Formula  Symmetry  System  Method  Remark  Result  measured
tetragonal N1 V2  I4_1/amd, No. 141  (110) face, 5.6 Å slab  DFT-PBEsol  -  density of states within about 0.2 eV of the Fermi level 1.056 states/eV per atom  -
S1 Sb2 Se1 Te1  -  neutral V_Te defect (6-fold site) in a sheet, vs. pure elements, 20 atoms/cell  revPBE  doubtful: it includes the strain energy of another functional's geometry  defect formation energy 0.95 eV  -
1T-TiSe2  P-3m1, No. 164  2D slab, 1 ML  PET-OMAD-S (machine-learned potential)  doubtful: it includes the strain energy of another functional's geometry  energy of formation -1.12 eV per atom  -
monoclinic Al1 Ga1 In2 P4  Pm, No. 6  Si_P defect (site 2 of 4), doped with 6.25% silicon  DFT-r2SCAN  -  theoretical widest gap near the Fermi level 1.389 eV; theoretical gap between filled and empty levels 0.000 eV  undoped Al0.25Ga0.25In0.5P (alloy, F-43m): band gap 2.25 eV (disordered alloy, at direct-indirect crossover composition)